First-principles data

* Hf2N2S [P6_3/mmc]: r²SCAN hole mass (harmonic mean over directions) 0.450 m_e, shear modulus (Hill average) 78.72 GPa, Young's modulus (Hill average) 206.1 GPa, elastic constant C11 298.7 GPa, elastic constant C12 164.7 GPa